First-principles data

Calculations on a Co dopant on a Ni site in O1-nickel(IV) oxide (P-3m1, trigonal) (1 out of 18) with r2SCAN+D3(BJ) yield a cell length a of 2.775 angstrom, a lattice constant c of 4.389 angstrom, an average of the 6 shortest interatomic distances from the doping site of 1.857 angstrom and a lattice volume change on a per-atom basis of 0.013 %.
With HSE06, we obtain for rubidium manganese oxide (RbMnO2) (P-1, triclinic) (remark: not the ground state) a cell length a of 6.559 angstrom, a unit-cell edge length b of 7.835 angstrom and a lattice constant c of 8.482 angstrom.
Calculations on a Ca dopant on a La site (4-fold site) in lanthanum niobium oxide (La3NbO7) (Cmcm, orthorhombic) (Ca doping level: 8.33%) with r2SCAN yield a cell length a of 11.15 angstrom, a unit-cell edge length b of 7.627 angstrom, a lattice constant c of 7.748 angstrom, an average of the 4 shortest interatomic distances from the doping site of 2.400 angstrom and a lattice volume change on a per-atom basis of 0.046 %.
With HSE06, we obtain for a Nb dopant on a vanadium site (site 1 of 2) in BaV2O6 (barium metavanadate) (C222, orthorhombic) (1 out of 6) a cell length a of 8.461 angstrom, a unit-cell edge length b of 12.94 angstrom, a lattice constant c of 8.001 angstrom, an average of the 4 shortest interatomic distances from the doping site of 1.849 angstrom and a lattice volume change on a per-atom basis of 1.976 %.
With r2SCAN, we obtain for Ag substituting for Ca in Ca2Al2O5 (Ima2) (1 in 8) a cell length a of 14.25 angstrom, a unit-cell edge length b of 5.420 angstrom, a lattice constant c of 5.256 angstrom, an average of the 7 shortest interatomic distances from the doping site of 2.431 angstrom and a lattice volume change on a per-atom basis of -0.028 %.
With r2SCAN, we obtain for a Li dopant on a Zn site in intermetallic Mg2Zn3Al (R-3m, rhombohedral) (1 out of 12) a cell length a of 5.209 angstrom, a lattice constant c of 12.75 angstrom, an average of the 6 shortest interatomic distances from the doping site of 2.597 angstrom and a lattice volume change on a per-atom basis of -0.038 %.
Calculations on tantalum tungsten molybdenum selenide (TaWMoSe6) (Cm, monoclinic) with r2SCAN+D3(BJ) yield a cell length a of 12.94 angstrom, a unit-cell edge length b of 3.357 angstrom, a lattice constant c of 10.07 angstrom, a theoretical density of 8.273 g/cc, a ⟨d_NN⟩ of 2.537 angstrom and a ∠(a, c) of the conventional cell of 120.9 °.
With r2SCAN, we obtain for a Nb dopant on an Y site in tetragonal yttrium dicarbide (I4/mmm, tetragonal) (1 out of 8) a cell length a of 3.621 angstrom, a lattice constant c of 6.129 angstrom, an average of the 10 shortest interatomic distances from the doping site of 2.489 angstrom and a lattice volume change on a per-atom basis of -3.829 %.
With r2SCAN, we obtain for an I dopant on a Te site in Ca4BiTe2Br (I4/mmm, tetragonal) (1 out of 10) a cell length a of 6.336 angstrom, a lattice constant c of 12.85 angstrom, an average of the 6 shortest interatomic distances from the doping site of 3.309 angstrom and a lattice volume change on a per-atom basis of -0.187 %.
Calculations on Al5As3Sb2 (R3m) with r2SCAN yield a cell length a of 4.155 angstrom and a lattice constant c of 51.01 angstrom.
Calculations on an Ag dopant on a Mg site (site 2 of 3) in magnesium zinc oxide (MgZnO2) (P3m1, trigonal) (1 out of 9) with r2SCAN yield a cell length a of 3.286 angstrom, a lattice constant c of 15.44 angstrom, an average of the 4 shortest interatomic distances from the doping site of 2.186 angstrom and a lattice volume change on a per-atom basis of 1.723 %.
Calculations on copper tin arsenide (Cu5SnAs) (P4/mmm, tetragonal) with r2SCAN yield a cell length a of 4.033 angstrom and a lattice constant c of 6.267 angstrom.
With r2SCAN, we obtain for a Sb dopant on a Si site in Ti6Ge2Si (P31m, trigonal) (1 out of 6) a cell length a of 6.906 angstrom, a lattice constant c of 3.538 angstrom, an average of the 9 shortest interatomic distances from the doping site of 2.690 angstrom and a lattice volume change on a per-atom basis of 1.181 %.
With r2SCAN, we obtain for intermetallic Mo2RhAl (P4/mmm, tetragonal) a cell length a of 2.751 angstrom, a lattice constant c of 7.808 angstrom, a theoretical density of 9.045 g/cc, a ⟨d_NN⟩ of 2.744 angstrom and an average distance from Al to its 12 nearest neighbors of 2.763 angstrom.
With PBEsol, we obtain for lanthanum zinc gallium germanide (La2Zn3GaGe4) (C222, orthorhombic) a cell length a of 6.387 angstrom, a unit-cell edge length b of 6.445 angstrom and a lattice constant c of 9.571 angstrom.
With HSE06, we obtain for KCNSe (P21/c) a cell length a of 4.609 angstrom, a unit-cell edge length b of 7.824 angstrom, a lattice constant c of 12.09 angstrom, a theoretical density of 2.220 g/cc, a ⟨d_NN⟩ of 1.745 angstrom and a ∠(a, c) of the conventional cell of 98.62 °. In the lab, it shows a density of 2.347 g/cm³.